DFT results

Fr2Rb3KH6 (Cm) | HSE06 (remark: doubtful: it includes the strain energy of another functional's geometry) | mixing enthalpy with respect to P-3m1 FrK2H3 and P-3m1 FrRb2H3 1.616 meV atom⁻¹